With DD-r2SCAN, we obtain for the point defect Mo_{i} in α-aluminum oxide (net spin 1 μB at charge -1 and 0 μB at charge -2) (remark: one charge is never the lowest (negative U); such barriers missed their lab check, and real ones can be far lower) a classical capture barrier from the configuration-coordinate curves (electron capture at charge -1) of 0.27 eV and a Marcus capture barrier (electron capture at charge -1) of 0.26 eV.
With optB88-vdW//rev-vdW-DF2, we obtain for the reaction Pt(acac)2(g) → Pt(s) + 3 C2H4(g) + 4 CO(g) + H2(g) (acac: acetylacetonate) (remark: this method missed its lab check, putting depositions too far uphill) an electronic reaction energy of 5.56 eV, a reaction free energy with each gas at 1 bar (200 °C) of -0.37 eV, a reaction free energy with each gas at 1 bar (300 °C) of -1.46 eV and a reaction free energy with each gas at 1 bar (400 °C) of -2.53 eV.
With r2SCAN+rVV10, we obtain for hydroxylated bixbyite Y2O3(111), with 3.1 bridging OH per nm², after replacing 1.0 OH per nm² by Br (1.94 nm² cell) (remark: from a provisional projection) a mean Br-Y ICOHP (added Br bonded to 3 Y) of -1.86 eV and a mean Br-Y bond order ICOBI (added Br bonded to 3 Y) of 0.30.
With binary-encounter-Bethe (BEB) theory on G0W0 levels//ωB97X-D3(BJ), we obtain for gaseous TiF3Cl (name: chlorotrifluorotitanium) (remark: not checked against measurements) a total electron-impact ionization cross section at 200 eV of 8.41 Å², a total electron-impact ionization cross section at 500 eV of 5.38 Å² and a total electron-impact ionization cross section at 1000 eV of 3.39 Å².
Calculations on the point defect P_{O} in monoclinic hafnia (threefold O site, charge -1, P relaxed off the site, no free-carrier scattering, 1e20 defects/cm³, averaged over directions) with PBEsol (partly with r2SCAN force constants) + T-matrix and Boltzmann transport (remark: the same calculation in r2SCAN missed its lab check on dopants that give free carriers; the defect's scattering is probably a little low; the host's anharmonic force constants fit less well than usual) yield a lattice thermal conductivity at 200 K of 14.6 W/(m K), a lattice thermal conductivity at 400 K of 7.87 W/(m K) and a lattice thermal conductivity at 600 K of 5.59 W/(m K).
With DFT (LDA), we obtain for AlN (wurtzite), Ga content 12.5% and Gd content 12.5% of cation sites (stress-free, one quasi-random Al36Ga6Gd6N48 cell, uniform polarization reversal through the layered hexagonal structure) (remark: not checked against measurements) a switching barrier of 226.5 meV per formula unit and an energy of the reversed state relative to the start, with the dopants left in place of -1.1 meV per formula unit.
With ωB97X-D3(BJ), we obtain for the pre-reactive complex for the protonolysis reaction RhF6 + H2O2 → Rh(OOH)F5 + HF in the gas phase (quartet) an entropy at 298 K and 1 bar relative to the separated reactants of -138.8 J/(mol K), a F-H distance (additional bond between the two reactants) of 1.29 Å, a F-H Mayer bond order (additional bond between the two reactants) of 0.32, a total Hirshfeld charge on the first reactant's atoms of -0.35 e and a net spin population on the first reactant's atoms of 2.00.
With r2SCAN with HSE06 band edges + a hydrogenic model with r2SCAN's band mass, we obtain for the point defect K_{i} in zinc-blende cadmium sulphide (F-43m) (with chemical potentials relative to the elements of 0 eV for K) (remark: a lower state may be missing; not checked against measurements) a formation energy with Fermi level at valence band top (charge 0) of 0.83 eV.
With ωB97M-V//ωB97X-D3(BJ), we obtain for gaseous Pt(MeCp)Me(NH2) (name: amido(methyl)(methylcyclopentadienyl)platinum) (remark: not checked against measurements) an adiabatic ionization energy of 6.30 eV.
With DFT-r2SCAN, we obtain for an extra Ti atom in amorphous Si2N2O (charge +1, mean over cells' lowest sites) (remark: a learned potential made the glass; the guest binds to a flaw of the glass in some cells) a net spin moment of 1 μB.
Calculations on Ge on Si's site next to Ge on Si's site in β-Si3N4 (P63/m) (net spin 0 μB at charge 0 and 1 μB at charge -1) with DD-r2SCAN (remark: one charge is never the lowest (negative U); the pair isn't bound at some charges; the carrier changes its orbital on the way; from an extrapolated curve; such barriers missed their lab check, and real ones can be far lower) yield a classical capture barrier from the configuration-coordinate curves (electron capture at charge 0) of 0.11 eV and a Marcus capture barrier (electron capture at charge 0) of 0.12 eV.
With PBEsol + Kubo-Greenwood, we obtain for randomly placed Ag atoms on Ti sites in orthorhombic TiSi2 (titanium disilicide) (Fddd) (6.2 per 100 lattice sites, or 19% of the Ti sites, atoms at rest, averaged over directions) a residual resistivity of 178 μΩ cm and a residual resistivity per defect concentration of 29 μΩ cm per % of sites.
With r2SCAN+rVV10, we obtain for a loss peak (mostly the O-H stretch of weakly hydrogen-bonded OH bonded to Si; the higher in wavenumber of 2 such) in the infrared difference spectrum (after less before, reacting groups only, field normal to the surface, 20 cm-1 line width) of the step O-H* + RuCpEt(CO)2 → O-Ru(C5H5)(CO)2* + C2H6 on α-cristobalite SiO2(101) surface with 4.9 single silanol groups per nm² (1.6 nm² cell) (remark: not checked against measurements; the product may have lower forms) an infrared intensity lost (per cell, as that of one line of the same height) of 9.7 km/mol.
Calculations on the point defect Tc_{Mg} in MgO (magnesium oxide) (charge -1, atom: O with 5 Mg at 1.98 to 2.08 Å and 1 Tc at 2.25 Å, 2.2 Å from the defect) with r2SCAN ΔSCF (remark: such values missed their lab check) yield a core-level O 1s binding-energy shift (relative to the perfect crystal) of -0.65 eV, an initial-state part of the O 1s shift (relative to the perfect crystal) of -0.43 eV and a final-state (screening) part of the O 1s shift (relative to the perfect crystal) of -0.22 eV.
Calculations on the first transition state of H3PO4-mediated Si-O bond cleavage in water for Si(CH3)(OH)2-OSiH3, a cluster representing low-k organosilicate glass (OSG) (6 further explicit waters, etchant at 1 mol/L, associative path; at this point: Si-O forms and 2 H transfers) with B3LYP-D4/C-PCM yield a Si-O distance (bond to the leaving group) of 1.867 Å, a magnitude of the imaginary frequency of 593 cm-1, a Si-O distance (forming bond) of 1.871 Å and an angle between the forming bond and the bond to the leaving group of 173 degrees.
Calculations on InAlP2 (P-4m2) with a substitutional Mg concentration of 6.8×10²⁰/cm³ (6.25% of In lattice sites) (ordered alloy, periodic array of neutral dopants, at the undoped r2SCAN lattice, no spin-orbit coupling) with TASK on r2SCAN geometries (remark: the same calculation in HSE06 missed its lab check; the band edge that is followed isn't the host's outermost in this method) yield a calculated change in the band gap on doping (between the host-like band edges) of 0.020 eV.